DFT results

AlH3(N(CH3)3) adsorbed on Al/Ni-terminated NiAl(110) precovered with 0.6 iPr-amd per nm², 1.64 nm² cell, iPr-amd: N,N'-diisopropylacetamidinate
functional: RPBE//rev-vdW-DF2
remark: the same calculation in rev-vdW-DF2 missed its lab check on clean surfaces
ΔE_ads (negative for stable adsorption): -0.95 eV

dicobalt hexacarbonyl tert-butylacetylene adsorbed on Ge(100)-(2×1), with one Cl on each dimer atom, molecular adsorption, coverage 0.78 nm⁻²
functional: HSE06-D3//r²SCAN+rVV10
remark: not checked against measurements
binding energy to the surface (negative if bound): -0.67 eV

RuH2(PF3)4 adsorbed on O-precovered Ru(0001) with 7.5 O atoms per nm², slab area 1.59 × 10⁻¹⁴ cm² per cell
functional: optB88-vdW//rev-vdW-DF2
remark: the same calculation in rev-vdW-DF2 missed its lab check on clean surfaces; an adsorbed state may be short-lived; it may split as it lands
ΔE_ads (negative for stable adsorption): -1.14 eV

Al(iPr-amd)(C2H5)2 adsorbed on Al/Cu-terminated θ-CuAl2(101), iPr-amd: N,N'-diisopropylacetamidinate
functional: rev-vdW-DF2
remark: this method missed its lab check
ΔE_ads (negative for stable adsorption): -1.07 eV
formation energy referenced to solid Al and gas-phase CH4, NH3 and H2: 7.14 eV

ZrCp(NMe2)3 adsorbed on GaN(0001), with NH2 on three in four of the top Ga atoms and NH3 on the rest, molecular adsorption, coverage 0.95 nm⁻²
functional: ωB97M-V//r²SCAN+rVV10
remark: not checked against measurements; the slab has an unscreened polarization field
binding energy to the surface (negative if bound): -0.90 eV

Si2H6 on NbSi2(10-12) with Si termination and an F precoverage of 16.3 per nm², slab area 1.53 × 10⁻¹⁴ cm² per cell
functional: optB88-vdW//rev-vdW-DF2
remark: the same calculation in rev-vdW-DF2 missed its lab check on clean surfaces; the surface itself rearranges; it may split as it lands; the layer has a lower arrangement that the search missed; may include a further rebuilding of the surface
ΔE_ads (negative for stable adsorption): -0.45 eV

InMe3 adsorbed on 4H-SiC(000-1), with one H on each top C atom, molecular adsorption, coverage 1.02 nm⁻²
functional: ωB97M-V//r²SCAN+rVV10
remark: not checked against measurements
binding energy to the surface (negative if bound): -0.59 eV

HI adsorbed on Al-terminated D023-ZrAl3(110)
functional: optB88-vdW//rev-vdW-DF2
remark: the same calculation in rev-vdW-DF2 missed its lab check; some starts fell apart, so it may be short-lived
ΔE_ads (negative for stable adsorption): -0.41 eV

MeCpH(ads) on Ir(100), MeCpH: 1-methylcyclopentadiene
functional: RPBE//rev-vdW-DF2
remark: the same calculation in rev-vdW-DF2 missed its lab check
ΔE_ads (negative for stable adsorption): -1.39 eV
formation energy (reference species: CH4(g), H2(g)): 5.74 eV

SiMe4 adsorbed on bare β-Si3N4(0001), molecular adsorption, coverage 0.67 nm⁻²
functional: rev-vdW-DF2//r²SCAN+rVV10
remark: not checked against measurements; the surface is metastable, as it has a lower form; at best metastable, as a reacted form is lower in r2SCAN+rVV10
binding energy to the surface (negative if bound): -1.04 eV

WCl5 adsorbed on Si-terminated tetragonal WSi2(112) precovered with 18.5 W per nm², 1.24 nm² cell
functional: rev-vdW-DF2
remark: this method missed its lab check on clean surfaces; an adsorbed state may be short-lived; it may split as it lands; the layer is metastable
ΔE_ads (negative for stable adsorption): -8.08 eV
change in E_ads with respect to the pristine surface (positive = less strongly bound): -5.19 eV

acetic acid adsorbed on α-cristobalite SiO2(101) with 4.9 NH2 per nm², coverage 0.61 per nm², intact
functional: ωB97M-V//r²SCAN+rVV10
remark: not checked against measurements; the surface is metastable, as it has a lower form
binding energy to the surface (negative if bound): -0.74 eV

SiH3N(CH3)2 adsorbed on Co/Si-terminated CoSi(100) precovered with 3.4 N(CH3)2 per nm², 1.17 nm² cell
functional: r²SCAN+rVV10//rev-vdW-DF2
remark: the same calculation in rev-vdW-DF2 missed its lab check on clean surfaces; the layer rearranges into a higher form than its reference, and a lower one may exist; it may split as it lands; the slab's lower magnetic state isn't used
ΔE_ads (negative for stable adsorption): -1.50 eV

Ru(dmbd)(CO)3 adsorbed on Al-terminated RuAl(100) precovered with 22.3 Ru per nm², 1.61 nm² cell, dmbd: 2,3-dimethylbutadiene
functional: RPBE//rev-vdW-DF2
remark: the same calculation in rev-vdW-DF2 missed its lab check on clean surfaces; an adsorbed state may be short-lived; it may split as it lands; the search may have missed a lower arrangement of the layer
ΔE_ads (negative for stable adsorption): -2.76 eV

Ta(NMe2)5 adsorbed on bare monoclinic HfO2(001), molecular adsorption, coverage 0.95 nm⁻²
functional: HSE06-D3//r²SCAN+rVV10
remark: not checked against measurements; partly dissociated, with a bond stretched by over 18%; the clean slab may have lower forms; at best metastable, as a reacted form is lower in r2SCAN+rVV10
binding energy to the surface (negative if bound): -2.83 eV

Mo((CH3)3CN)2Cl2 adsorbed on Mo(110) precovered with 6.8 Cl per nm², 1.75 nm² cell
functional: RPBE//rev-vdW-DF2
remark: the same calculation in rev-vdW-DF2 missed its lab check on clean surfaces; a ligand has nearly left the adsorbed molecule
ΔE_ads (negative for stable adsorption): 1.76 eV

N2H4 adsorbed on Rh(111) precovered with 2.5 Me-amd per nm², 1.57 nm² cell, Me-amd: N,N'-dimethylacetamidinate
functional: r²SCAN+rVV10//rev-vdW-DF2
remark: the same calculation in rev-vdW-DF2 missed its lab check on clean surfaces; the slab's lower magnetic state isn't used
ΔE_ads (negative for stable adsorption): -1.48 eV

IrF6 adsorbed on Si-terminated IrSi(011) (axes b < a < c) precovered with 19.1 Ir per nm², 1.57 nm² cell
functional: RPBE//rev-vdW-DF2
remark: the same calculation in rev-vdW-DF2 missed its lab check on clean surfaces
ΔE_ads (negative for stable adsorption): -0.97 eV

CF2 adsorbed on fluorinated wurtzite ZnO(0001), with 5.6 bridging F per nm², molecular adsorption, coverage 0.92 nm⁻²
functional: RPBE-D3//r²SCAN+rVV10
remark: not checked against measurements; the slab has an unscreened polarization field; a bond of the surface opens
binding energy to the surface (negative if bound): -1.25 eV

PF3 adsorbate on Ni2Al3(10-11), Al-terminated
functional: r²SCAN+rVV10//rev-vdW-DF2
remark: the same calculation in rev-vdW-DF2 missed its lab check; an adsorbate has partly split; some starts fell apart, so it may be short-lived
ΔE_ads (negative for stable adsorption): -1.93 eV
formation energy relative to HF(g), PH3(g) and H2(g): -3.32 eV

Co(CO)4 on Al/Co-terminated CoAl(110) with 14.3 preadsorbed Al atoms/nm², slab area 0.91 × 10⁻¹⁴ cm² per cell
functional: optB88-vdW//rev-vdW-DF2
remark: the same calculation in rev-vdW-DF2 missed its lab check on clean surfaces
ΔE_ads (negative for stable adsorption): -2.56 eV

adsorbed SiH3OCH3 on ZrSi2(021) (axes c < a < b) with Si termination
functional: optB88-vdW//rev-vdW-DF2
remark: the same calculation in rev-vdW-DF2 missed its lab check
ΔE_ads (negative for stable adsorption): -0.79 eV
ΔE_f [CH4(g)/H2O(g)/SiH4(g)/H2(g) reference]: -0.38 eV

H2 adsorbed on Si-terminated NiSi2(111) precovered with 7.8 H per nm², 1.15 nm² cell
functional: RPBE//rev-vdW-DF2
remark: the same calculation in rev-vdW-DF2 missed its lab check on clean surfaces
ΔE_ads (negative for stable adsorption): 0.01 eV
change in E_ads with respect to the pristine surface (positive = less strongly bound): -0.01 eV

pyridine/clean NiO(100), molecular adsorption, coverage 0.73 nm⁻²
functional: rev-vdW-DF2//r²SCAN+rVV10
remark: not checked against measurements; no Hubbard U
binding energy to the surface (negative if bound): -1.21 eV

MoOCl4* on CH3-precovered Si-terminated t-MoSi2(112) (6.5 CH3 per nm²), slab area 1.24 × 10⁻¹⁴ cm² per cell
functional: RPBE//rev-vdW-DF2
remark: the same calculation in rev-vdW-DF2 missed its lab check on clean surfaces; the surface itself rearranges; the layer rearranges into a higher form than its reference, and a lower one may exist; an adsorbed state may be short-lived; the layer has a lower arrangement that the search missed; may include a further rebuilding of the surface
ΔE_ads (negative for stable adsorption): 1.66 eV

ZrCp(NMe2)3 adsorbed on fluorinated monoclinic ZrO2(-111), with 18.0 F per nm², molecular adsorption, coverage 0.75 nm⁻²
functional: RPBE-D3//r²SCAN+rVV10
remark: not checked against measurements; the surface is metastable, as it has a lower form; a bond of the surface opens
binding energy to the surface (negative if bound): -1.19 eV

EtSH adsorbed on AlN(10-10), with one NH2 on each top Al and one H on each top N, molecular adsorption, coverage 1.08 nm⁻²
functional: ωB97M-V//r²SCAN+rVV10
remark: not checked against measurements
binding energy to the surface (negative if bound): -0.44 eV

ZrCl4/InAs(110) adsorption system with a bare substrate, molecular adsorption, coverage 0.64 nm⁻²
functional: RPBE-D3//r²SCAN+rVV10
remark: the same calculation in r2SCAN+rVV10 missed its lab check
binding energy to the surface (negative if bound): -1.02 eV

SiMe4 adsorbed on bare bixbyite In2O3(111), molecular adsorption, coverage 0.56 nm⁻²
functional: RPBE-D3//r²SCAN+rVV10
remark: not checked against measurements
binding energy to the surface (negative if bound): -0.61 eV

RuCp2 adsorbed on bare tetragonal SrTiO3(001), SrO-ended, molecular adsorption, coverage 0.83 nm⁻²
functional: rev-vdW-DF2//r²SCAN+rVV10
remark: not checked against measurements; the real surface's reconstruction is left out
binding energy to the surface (negative if bound): -0.86 eV

GeH4 on the bare (110) surface of rutile TiO2, molecular adsorption, coverage 0.87 nm⁻²
functional: rev-vdW-DF2//r²SCAN+rVV10
remark: not checked against measurements; depends on the slab's thickness; at best metastable, as a reacted form is lower in r2SCAN+rVV10
binding energy to the surface (negative if bound): -0.39 eV

O2/TaC(100) adsorption system with a bare substrate, molecular adsorption, coverage 0.78 nm⁻²
functional: r²SCAN+rVV10
remark: this method missed its lab check; at best metastable, as a reacted form is lower in r2SCAN+rVV10
binding energy to the surface (negative if bound): -2.97 eV